DFT results

crystal  space group  system  functional  ΔE_sub [eV]
Sr2PdO3  Immm  F incorporated on the O sublattice (next to 1 Pd), 1 in 15  DFT (r2SCAN)  -1.18